Calculations on ordered PbS0.5Te0.5 (11-20) in R3m (d_slab = 8.5 Å) with HSE06 yield a mean distance to the nearest neighbour of 2.809 Å, a distance between the film's outermost nuclei of 6.834 Å and a shortest distance between two atoms of 2.622 Å. Calculations on CaCuBi (110) in F-43m (d_slab = 4.7 Å) with PBEsol yield a mean distance to the nearest neighbour of 2.695 Å, a distance between the film's outermost nuclei of 2.556 Å and a shortest distance between two atoms of 2.682 Å. Calculations on WCrO4 (010) in Cmmm (d_slab = 13.4 Å) with r2SCAN (remark: not the ground state) yield a mean distance to the nearest neighbour of 1.930 Å, a distance between the film's outermost nuclei of 12.75 Å and a shortest distance between two atoms of 1.901 Å. Calculations on the (001) surface of FePSe in P21/c (7.9 Å film) with r2SCAN yield a mean distance to the nearest neighbour of 2.191 Å, a distance between the film's outermost nuclei of 6.397 Å and a shortest distance between two atoms of 2.093 Å. Calculations on a slab cut parallel to the (110) plane of Ta4Rh (≈10-Å-thick layer, film plane {310} in the underlying cubic frame, outermost Ta exchanged for V) with PBEsol yield a mean distance to the nearest neighbour of 2.681 Å, a height between the outermost atoms of 8.327 Å and a distance from a replaced site to the nearest atom of the rest of the film of 2.601 Å. With r2SCAN, we obtain for RhPd2Cu5 (100) in I4/mmm (d_slab = 3.8 Å) a mean distance to the nearest neighbour of 2.478 Å, a distance between the film's outermost nuclei of 2.015 Å and a shortest distance between two atoms of 2.427 Å. Calculations on the (100) surface of PdF4 in Fdd2 (6.9 Å film) with PBEsol yield a mean distance to the nearest neighbour of 1.885 Å, a distance between the film's outermost nuclei of 6.680 Å and a shortest distance between two atoms of 1.843 Å. With r2SCAN, we obtain for the (110) surface of WCr4 in I4/m (9.2 Å film) a mean distance to the nearest neighbour of 2.372 Å and a distance between the film's outermost nuclei of 7.986 Å. With PBEsol, we obtain for a slab cut parallel to the (010) plane of La3Au2As4 (about 8 Å thick, orientation given in the ordered crystal's axes, with phosphorus in place of the outermost arsenic) a mean distance to the nearest neighbour of 2.615 Å, a height between the outermost atoms of 6.389 Å and a distance from a replaced site to the nearest atom of the rest of the film of 2.438 Å. Calculations on the (10-10) surface of ScAg2InO4 in P-3m1 (8.4 Å film) with HSE06 yield a mean distance to the nearest neighbour of 2.068 Å, a distance between the film's outermost nuclei of 7.596 Å and a shortest distance between two atoms of 2.014 Å. Calculations on the (11-20) surface of Cs5CuSb2 in R-3m (15.9 Å film) with HSE06 yield a mean distance to the nearest neighbour of 3.287 Å, a distance between the film's outermost nuclei of 14.07 Å and a shortest distance between two atoms of 2.513 Å. Calculations on V2MoAu (001) in P4/nmm (d_slab = 12.3 Å) with r2SCAN yield a mean distance to the nearest neighbour of 2.644 Å, a distance between the film's outermost nuclei of 10.56 Å and a shortest distance between two atoms of 2.603 Å. With r2SCAN, we obtain for the (100) surface of SrAg2SbAs in P4/nmm (4.6 Å film) a mean distance to the nearest neighbour of 2.787 Å, a distance between the film's outermost nuclei of 2.977 Å and a shortest distance between two atoms of 2.609 Å. With r2SCAN, we obtain for the (11-20) surface of Cs3K2AuAs2 in R-3m (11.9 Å film) a mean distance to the nearest neighbour of 3.074 Å, a distance between the film's outermost nuclei of 9.656 Å and a shortest distance between two atoms of 2.513 Å. Calculations on a slab cut parallel to the (10-11) plane of Ta6Al7 (≈13 Å thick, Al → Ge substitution at the outermost Al sites) with PBEsol yield a mean distance to the nearest neighbour of 2.626 Å, a height between the outermost atoms of 12.63 Å and a distance from a replaced site to the nearest atom of the rest of the film of 2.712 Å. Calculations on an ultrathin sheet of Hf3SnSe8 in P2/m (1-layer-thick film) with HSE06+D3 yield a mean distance to the nearest neighbour of 2.671 Å, a height between the outermost atoms of 3.136 Å, a lattice constant a of 6.519 Å and a lattice constant b of 7.549 Å.